First-principles data

In2Al2NP3 (space group Pmm2), -1.5% uniaxial strain along [010] by GFN1-xTB (tight binding) → frequency of the lowest Γ-point optical mode (negative values denote imaginary frequencies) 53.64 cm^-1
Sn₃Mg₂S₅ (space group R3̄m, rhombohedral) by DFT (r2SCAN) → ΔE_f -0.86 eV/atom
K2SnHfTe3Se (space group Pm) by DFT-PBEsol → transverse wave speed c_T in a polycrystalline solid 1.880 km s⁻¹, Debye temperature (elastic) 195.9 K
SnLa₂CaO (space group P4/mmm, tetragonal) by SevenNet-l3i5 (machine-learned potential) → frequency of the lowest Γ-point optical mode (negative values denote imaginary frequencies) 41.78 cm^-1
HfSeTe (space group P3m1, trigonal), (0001)-plane biaxial strain: +1% by HSE12s → calculated band gap 0.45 eV
Ti2Bi5O12 (space group C2/m) by hybrid DFT (HSE06) → volume per atom 13.9 Å³/atom
Ag₂BaP₂ (space group I4/mmm, tetragonal) by PET-OMAD-S (machine-learned potential) → K_0 71 GPa
NaSrCaInBr6 (space group R3), on the lattice of NaCaCdInBr6 by DFT (LDA) → calculated minimum direct band gap 2.946 eV
half-Heusler NbRuSb (space group F-43m) by DFT (r2SCAN) → static dielectric constant 34.9
TlInRuH6 (space group P312) by DFT-PBEsol → volumetric mass density 6.401 g cm⁻³, ⟨d_NN⟩ 1.820 Å, a-axis length 4.682 Å
Mo₂V₂SSe₇ (space group P3m1, trigonal) by r2SCAN+SOC → electronic density of states near the Fermi level (within about 0.4 eV) 0.144 states/eV per atom, largest local spin magnetic moment μ_spin 1.107 Bohr magnetons, magnitude of the largest atomic orbital magnetic moment 0.008 Bohr magnetons
CuAu₂Pt₃ (space group P3̄m1, trigonal) by r2SCAN+SOC → electronic density of states near the Fermi level (within about 0.2 eV) 0.492 states/eV per atom